Computed values

hexagonal YH3O3 (0001) surface, 7.0 Å thick layer | r²SCAN | IP: 5.77 eV